Computed values

Calculations on an Ir dopant on a W site in WO3 in P21/c, No. 14 with r²SCAN (remark: the spin is unsure) yield a unpaired electrons (charge +3) of 0.0, a unpaired electrons (charge +2) of 1, a unpaired electrons (charge +1) of 2, a unpaired electrons (charge 0) of 3, a unpaired electrons (charge -1) of 2 and a unpaired electrons (charge -3) of 0.0.
With r²SCAN on r²SCAN+rVV10 geometries, we obtain for the reaction Al-O + CH3OH → Al-OCH3 + H-O of one molecule with one Al-O bond in amorphous LaAlO3 (mean over 3 typical bonds) (remark: the same calculation in r2SCAN+rVV10 missed its lab check on reaction energies; a learned potential made the glass; the search is unsure in glasses with a metal; many such bonds gave no path; at some sites the attacked bond doesn't fully break) a reaction energy (from the free gas and the empty glass, negative if favourable) of 2.53 eV.
Calculations on H at the Σ7 twist grain boundary on the (111) plane of fcc Cu (area per solute atom of 1.16 nm²) with r²SCAN (remark: only its sign was checked against measurements) yield a Rice-Wang change in the work of separation per solute atom (negative if embrittling) (solute at its most stable site on either fracture surface) of -0.61 eV and a change in the work of separation per area (solute at its most stable site on either fracture surface) of -0.08 J/m².
With RPBE, we obtain for O segregant at the Σ3 (111)[1-10] STGB in bcc Ta (area per solute atom of 0.76 nm²) (remark: the same calculation in r2SCAN missed its lab check) a segregation energy from an interstitial site in bulk Ta (negative if bound) (most stable site) of -0.57 eV.
Calculations on a W atom (in a molecule with no bond to the surface; bonded to 6 C) of intact adsorbed W(CO)6 on OH-terminated amorphous Al2O3 (7.2 OH nm⁻²) (0.90 nm⁻² coverage) with r²SCAN ΔSCF on r²SCAN+rVV10 geometries (remark: its lab check passed, but had no case like this; one small patch, and a learned potential made the glass; the surface is metastable, as it has a lower form; its calibration, in a metal, may not carry over; a bond of the surface opens; less sure for a transition metal in a compound) yield a core-level W 4f7/2 binding energy (from the vacuum level of the adsorbate-free surface, calibrated to one measured line) of 37.18 eV.
Calculations on a Ga atom (neighbours O at 1.85, 1.86 and 1.88 Å; H at 1.55 Å; nearest metal Ga at 2.75 Å; 1.55 Å from the defect) at interstitial H (charge -1; as H on metal; nearest metals Ga at 1.5 Å, Ga at 2.5 Å, Ga at 2.8 Å, Ga at 2.9 Å and Ga at 2.9 Å) in amorphous gallium-zinc oxide (5:1 Ga:Zn) with r²SCAN (remark: not checked against measurements; a learned potential made the glass; usually not the lowest form at this charge; includes a lasting rearrangement of the glass; without the cell's charged background, about 0.2 eV higher per unit of positive charge; with the core hole its sign may differ) yield an initial-state Ga 1s binding-energy shift (relative to its element's mean in the defect-free film) of -0.20 eV and an initial-state Ga 1s binding-energy shift (relative to the same atom without the defect) of -0.19 eV.
Calculations on Ti2AlN in P63/mmc (MAX-phase structure, in tension along [10-10], other stresses relaxed) with RPBE (remark: the same calculation in r2SCAN missed its lab check) yield an ideal tensile strength (first peak of the true stress) of 22.0 GPa.
With harmonic transition-state theory on RPBE//rev-vdW-DF2, we obtain for the reaction Si3H8* → SiH3SiH2SiH2* + H* on Ni/Si-terminated NiSi(111) precovered with 6.9 Cl per nm² (1.16 nm² cell) (remark: the layer rearranges into a higher form than its reference, and a lower one may exist) a log10 of the backward rate constant in s⁻¹ (300 °C, per site at unit coverages) of 9.4.
With RPBE, we obtain for a Si dangling bond (backed by two Si and one Ge, a centre of the Pb family) near the interface of SiO2/Si0.75Ge0.25(001) interface with the Si0.75Ge0.25 strained to Si (0.9 Å into the Si0.75Ge0.25 from interface 1, total charge 0, reaction: Si• + HF → Si-F + H) (remark: one path at one site in one model; not checked against measurements) a reaction energy from separated reactants to separated products of 0.56 eV.
Calculations on the conversion of Ta(NH)I4* to Ta(HI)NI3* on N-terminated ε-TaN(10-11) with harmonic transition-state theory on RPBE//rev-vdW-DF2 (remark: the path's real top is probably higher; probably too high; only an estimate, as no saddle converged) yield a log10 of the forward rate constant in s⁻¹ (200 °C) of -0.4, a log10 of the forward rate constant in s⁻¹ (300 °C) of 2.2, a log10 of the forward rate constant in s⁻¹ (400 °C) of 4.1 and a log10 of the backward rate constant in s⁻¹ (300 °C) of 11.2.
With HSE, we obtain for a near-interface Si dangling bond backed by three Si, Al2O3 on Si(001) (0.9 Å into the Si from interface 1, the upper (001) face of Si against Al2O3, total charge -1, reaction: Si-H + H in a bond of the channel → bare Si + H2) (remark: one path at one site in one model; the atom ends bonded to another, not bare; the bonds that change differ from those named; the products have a lower arrangement; this method missed its lab check) an energy of the final state relative to the neutral dangling bond alone, H2 in the gas and an electron at the conduction edge of Si of 0.11 eV.
With r²SCAN on HSE06 geometries, we obtain for the H interstitial complexed with a Zr dopant on a La site in A-type La2O3 (charge +1, spin 1/2, about C1 symmetry, nucleus: Zr with 5 O at 2.05 to 2.22 Å and 1 H at 2.42 Å, part of the defect, 2.42 Å from the atom with the most spin) (remark: hardly checked against measurements for such a metal; this charge is never the stable one; the orbital term is left out, and may be large; the isotropic part lacks core polarization; in a test radical the isotropic part was over 25% off the all-electron value) an axial ⁹¹Zr hyperfine coupling b (A∥ = a + 2b) of -18.0 MHz.